We ran r2SCAN+rVV10 on the reaction C6H13S* + H2O → HexSH + OH* at a full inhibitor layer of hexanethiol (bound by HexSH → C6H13S* + ½ H2; 6.1 per nm²) on clean W(110) (cell footprint 1.48 nm²) (remark: an unconfirmed saddle; the reference surface relaxed to a lower form; the saddle may be that of another motion) and found that its H–S separation at the saddle point for the bond that forms is 1.38 angstrom, its O–H separation at the saddle point for the bond that breaks is 1.62 angstrom, its smallest of the 3 scissile sulfur–tungsten bond distances at the transition state is 2.42 angstrom, its longest of the 3 scissile S–W bond lengths in the TS geometry is 3.16 angstrom and its minimum possible magnitude of the transition state's imaginary frequency is 69 1/cm.
We ran r2SCAN+rVV10 on the reaction C6H5S* + H* → PhSH at a full inhibitor layer of benzenethiol (bound by PhSH + OH* → C6H5S* + H2O; 2.7 per nm²) on OH-terminated amorphous Al$_2$O$_3$ (7.2 OH nm⁻²) (cell footprint 1.11 nm²) (remark: one patch of a glass that a learned potential made; the reference surface relaxed to a lower form; the slab has a lower form) and found that its H–S separation at the saddle point for the bond that forms is 1.61 angstrom, its O–H separation at the saddle point for the bond that breaks is 1.28 angstrom, its S–Al separation at the saddle point for the bond that breaks is 2.73 angstrom, its minimum possible magnitude of the transition state's imaginary frequency is 891 1/cm and its ZPE correction to E$_a$ is -0.15 eV.
We ran r2SCAN+rVV10 on the reaction CH3S* + H2O → MeSH + OH* at a full inhibitor layer of methanethiol (bound by MeSH → CH3S* + ½ H2; 6.1 per nm²) on bare Cu(111) (1.48 nm² cell) and found that its H–S separation at the saddle point for the bond that forms is 1.45 angstrom, its O–H separation at the saddle point for the bond that breaks is 1.39 angstrom, its shorter of the two scissile sulfur–copper bond distances at the transition state is 2.45 angstrom, its sulfur–copper distance in the transition state for the longer of the two such bonds broken in the reaction is 3.58 angstrom, its minimum possible magnitude of the transition state's imaginary frequency is 155 1/cm and its zero-point energy difference between the transition state and the separated reactants is -0.03 eV.